First-principles data

Q: What does r²SCAN+rVV10 give for Sr2CaTe3 (P-3m1) (at 600 K)?
A: The median free path of the heat carriers is 13 nm, the v_median of heat-carrying phonons is 1.8 km/s and the median τ of heat-carrying phonons is 6.9 ps.

Q: What does DFT-r2SCAN give for low-temperature argyrodite Cu₈GeS₆?
A: The hole polaron coupling constant α is 1.3 and the electron polaron coupling constant α is 0.61.

Q: What does HSE06 + spin-orbit coupling give for p-type transport in triclinic Bi₂Rh?
A: The maximum power factor divided by relaxation time at 300 K is 2.8 ×10¹⁰ W/(m K² s), the maximum power factor divided by relaxation time at 600 K is 7.7 ×10¹⁰ W/(m K² s) and the maximum power factor divided by relaxation time at 900 K is 9.8 ×10¹⁰ W/(m K² s).

Task: estimate the DFT-r2SCAN result for Au₂BaF₁₂ (P-43m, cubic) (remark: has imaginary modes).
Answer: optical permittivity ε_opt 2.33, index of refraction 1.53, birefringence δ 0.000, below-gap reflectance 0.043, electronic dipole polarizability 19.9 Å³ per formula unit and highest polar longitudinal optical phonon frequency 677 1/cm